Crystal	Symmetry	Method	Result
Au4In2Si	P21/m	r²SCAN	real part of the relative permittivity at 633 nm -19; imaginary part of the dielectric function at 633 nm 22
Au3Sn2Sb2	C2/m	r²SCAN+rVV10	bare intraband plasma frequency ħω_p 5.77 eV; smallest principal value of unscreened ħω_p 4.42 eV; lowest-energy plasmon 11.09 eV; plasmonic figure of merit −ε′/ε″ at 633 nm 0.51; solar-weighted absorptance of an optically thick sample 27 %; visible transmittance T_vis at a film thickness of 10 nm 16 %
SrMg2Ni9	R-3m	r²SCAN	bulk modulus B 130 GPa
AgSnP14	Pnma	HSE	calculated band gap 0.00 eV